Calculated properties

compound	system	method	remark	result
Mo_4 cluster adsorbed on Cu(100)	energetically preferred flat adsorption geometry	r2SCAN+rVV10	-	shortest Mo-Mo distance in the cluster 2.32 Å; distance to the nearest surface Cu atom 2.56 Å; total Bader charge of the cluster 0.89 e; net spin magnetisation of the cluster by Hirshfeld partitioning 0.0 Bohr magnetons; cluster adhesion energy referenced to the unrelaxed gas-phase cluster in its supported shape (positive means bound) 9.55 eV
a 5-atom Mo cluster on bare AlN(10-10)	lowest flat-lying form	r2SCAN+rVV10	-	shortest Mo-Mo distance in the cluster 2.11 Å; distance to the nearest surface N atom 2.01 Å; total Bader charge of the cluster 0.58 e; net spin magnetisation of the cluster by Hirshfeld partitioning 2.5 Bohr magnetons; cluster adhesion energy referenced to the unrelaxed gas-phase cluster in its supported shape (positive means bound) 11.36 eV
Mo_5 on one layer of hexagonal BN (h-BN)	energetically preferred flat adsorption geometry	r2SCAN+rVV10	-	shortest Mo-Mo distance in the cluster 2.10 Å; distance to the nearest surface N atom 2.16 Å; total Bader charge of the cluster 1.05 e; net spin magnetisation of the cluster by Hirshfeld partitioning 0.1 Bohr magnetons; cluster adhesion energy referenced to the unrelaxed gas-phase cluster in its supported shape (positive means bound) 2.64 eV
Mo_2 on NH-terminated TiN(111), NH filling every site of the next N layer	lowest-energy 3D or upright configuration	r2SCAN+rVV10	an idealized termination	shortest Mo-Mo distance in the cluster 2.19 Å; distance to the nearest surface N atom 2.00 Å; total Bader charge of the cluster 0.94 e; net spin magnetisation of the cluster by Hirshfeld partitioning 2.7 Bohr magnetons; cluster adhesion energy referenced to the unrelaxed gas-phase cluster in its supported shape (positive means bound) 2.65 eV
4-atom Mo cluster on clean Si(100), p(2×2) asymmetric-dimer reconstruction	lowest-energy 3D or upright configuration	r2SCAN+rVV10	an atom lies within the surface	shortest Mo-Mo distance in the cluster 2.33 Å; distance to the nearest surface Si atom 2.45 Å; total Bader charge of the cluster 1.29 e; net spin magnetisation of the cluster by Hirshfeld partitioning 0.7 Bohr magnetons; cluster adhesion energy referenced to the unrelaxed gas-phase cluster in its supported shape (positive means bound) 13.01 eV
supported Mo cluster of 5 atoms on α-SiO2(101) (cristobalite) with 4.9 single SiOH/nm²	energetically preferred flat adsorption geometry	r2SCAN+rVV10	the flat form isn't level	shortest Mo-Mo distance in the cluster 2.05 Å; distance to the nearest surface O atom 2.25 Å; total Bader charge of the cluster 0.23 e; net spin magnetisation of the cluster by Hirshfeld partitioning 0.1 Bohr magnetons; cluster adhesion energy referenced to the unrelaxed gas-phase cluster in its supported shape (positive means bound) 2.28 eV
Mo_4 on clean rutile TiO2(110)	lowest-energy 3D or upright configuration	r2SCAN+rVV10	depends on the slab's thickness	shortest Mo-Mo distance in the cluster 2.18 Å; distance to the nearest surface O atom 2.05 Å; total Bader charge of the cluster 2.14 e; net spin magnetisation of the cluster by Hirshfeld partitioning 0.0 Bohr magnetons; cluster adhesion energy referenced to the unrelaxed gas-phase cluster in its supported shape (positive means bound) 7.77 eV
Mo_6 cluster adsorbed on Ir(111)	lowest-energy 3D or upright configuration	r2SCAN+rVV10	-	shortest Mo-Mo distance in the cluster 2.35 Å; distance to the nearest surface Ir atom 2.51 Å; total Bader charge of the cluster 2.55 e; net spin magnetisation of the cluster by Hirshfeld partitioning 0.0 Bohr magnetons; cluster adhesion energy referenced to the unrelaxed gas-phase cluster in its supported shape (positive means bound) 18.16 eV